{"formula": "monoclinic Na₂ZnO₂", "sg": "P2₁/c, monoclinic", "xc": "r²SCAN", "four-phonon contribution to the total scattering rate of heat-carrying phonons at 300 K (BTE, r2SCAN) [%]": 11}
{"formula": "monoclinic RbSc₅Te₈", "sg": "C2/m, monoclinic", "xc": "r2SCAN+rVV10", "four-phonon contribution to the total scattering rate of heat-carrying phonons at 300 K (BTE, r2SCAN) [%]": 22, "largest eigenvalue of κ_lat (r2SCAN, phonon BTE, T = 300 K) [W m⁻¹ K⁻¹]": 1.65}
{"formula": "orthorhombic PbPtO₃", "sg": "Cmcm, orthorhombic", "case": "temperature: 300", "xc": "r²SCAN", "four-phonon contribution to the total scattering rate of heat-carrying phonons at 300 K (BTE, r2SCAN) [%]": 6, "thermal-conductivity-weighted median phonon mean free path at 300 K from r2SCAN BTE calculations [nm]": 32.8}
{"formula": "2H-LiTaS₂", "sg": "P6₃/mmc, hexagonal", "case": "temperature: 300", "xc": "r²SCAN", "four-phonon contribution to the total scattering rate of heat-carrying phonons at 300 K (BTE, r2SCAN) [%]": 7, "thermal-conductivity-weighted median phonon mean free path at 300 K from r2SCAN BTE calculations [nm]": 52.8}
{"formula": "AgMgAuO4", "sg": "Imma", "case": "temperature: 300", "xc": "r²SCAN", "four-phonon contribution to the total scattering rate of heat-carrying phonons at 300 K (BTE, r2SCAN) [%]": 12, "thermal-conductivity-weighted median phonon mean free path at 300 K from r2SCAN BTE calculations [nm]": 49.3}
{"formula": "PtO2", "sg": "C2/m", "case": "temperature: 300", "xc": "r²SCAN", "four-phonon contribution to the total scattering rate of heat-carrying phonons at 300 K (BTE, r2SCAN) [%]": 3, "thermal-conductivity-weighted median phonon mean free path at 300 K from r2SCAN BTE calculations [nm]": 183.0}
{"formula": "rhombohedral LaMoN₃", "sg": "R3c, rhombohedral", "case": "temperature: 300, grain: 50", "xc": "r²SCAN", "four-phonon contribution to the total scattering rate of heat-carrying phonons at 300 K (BTE, r2SCAN) [%]": 5, "thermal-conductivity-weighted median phonon mean free path at 300 K from r2SCAN BTE calculations [nm]": 18.3, "fraction of bulk lattice thermal conductivity retained at a grain size of 50 nm at 300 K (r2SCAN) [%]": 68}
{"formula": "CdZrO3", "sg": "R3c", "case": "temperature: 300", "xc": "r²SCAN", "four-phonon contribution to the total scattering rate of heat-carrying phonons at 300 K (BTE, r2SCAN) [%]": 10, "thermal-conductivity-weighted median phonon mean free path at 300 K from r2SCAN BTE calculations [nm]": 49.4}
{"formula": "trigonal palladium thiophosphate", "sg": "P3̄m1, trigonal", "xc": "r2SCAN+rVV10", "four-phonon contribution to the total scattering rate of heat-carrying phonons at 300 K (BTE, r2SCAN) [%]": 8, "vdW-corrected r2SCAN phonon thermal conductivity κph in the direction of best heat conduction at 300 K [W m⁻¹ K⁻¹]": 3.0}
{"formula": "monoclinic tristrontium uranate", "sg": "P2₁/c, monoclinic", "case": "temperature: 300", "xc": "r²SCAN", "four-phonon contribution to the total scattering rate of heat-carrying phonons at 300 K (BTE, r2SCAN) [%]": 25, "thermal-conductivity-weighted median phonon mean free path at 300 K from r2SCAN BTE calculations [nm]": 10.1}
{"formula": "cubic RhAsS", "sg": "P2₁3, cubic", "case": "temperature: 300", "xc": "r²SCAN", "four-phonon contribution to the total scattering rate of heat-carrying phonons at 300 K (BTE, r2SCAN) [%]": 2, "thermal-conductivity-weighted median phonon mean free path at 300 K from r2SCAN BTE calculations [nm]": 137.1}
{"formula": "trigonal NaSbTeO₆", "sg": "P312, trigonal", "case": "temperature: 300", "xc": "r²SCAN", "four-phonon contribution to the total scattering rate of heat-carrying phonons at 300 K (BTE, r2SCAN) [%]": 11, "thermal-conductivity-weighted median phonon mean free path at 300 K from r2SCAN BTE calculations [nm]": 54.0}
{"formula": "orthorhombic BaZrTe₃", "sg": "Pnma, orthorhombic", "case": "temperature: 300", "xc": "r²SCAN", "four-phonon contribution to the total scattering rate of heat-carrying phonons at 300 K (BTE, r2SCAN) [%]": 10, "thermal-conductivity-weighted median phonon mean free path at 300 K from r2SCAN BTE calculations [nm]": 3.7}
{"formula": "delafossite CuRhO₂", "case": "temperature: 300", "xc": "r²SCAN", "four-phonon contribution to the total scattering rate of heat-carrying phonons at 300 K (BTE, r2SCAN) [%]": 20, "thermal-conductivity-weighted median phonon mean free path at 300 K from r2SCAN BTE calculations [nm]": 111.2}
{"formula": "tetragonal SrTh₂N₂F₄", "sg": "I4/mmm, tetragonal", "case": "temperature: 300", "xc": "r²SCAN", "four-phonon contribution to the total scattering rate of heat-carrying phonons at 300 K (BTE, r2SCAN) [%]": 7, "thermal-conductivity-weighted median phonon mean free path at 300 K from r2SCAN BTE calculations [nm]": 18.5}
{"formula": "orthorhombic potassium cuprate(III)", "sg": "Cmcm, orthorhombic", "case": "temperature: 300", "xc": "r²SCAN", "four-phonon contribution to the total scattering rate of heat-carrying phonons at 300 K (BTE, r2SCAN) [%]": 16, "thermal-conductivity-weighted median phonon mean free path at 300 K from r2SCAN BTE calculations [nm]": 8.0}